With ωB97M-V//r²SCAN+rVV10 with a CCSD(T) cluster correction, we obtain for the etch step (*O)2Si(OH)2 + HF(g) → (*O)SiF(OH)2 + *OH (HF breaking the Si-O back bond, with a neighbouring group of the surface as the proton's relay) on α-quartz SiO2(0001) with 9.7 geminal OH groups per nm² (1.44 nm² cell) (remark: not checked against measurements) an adsorption energy E_ads prior to reaction, with negative values for exothermic adsorption of -0.45 eV and a reaction energy relative to the separated reactants of 0.54 eV.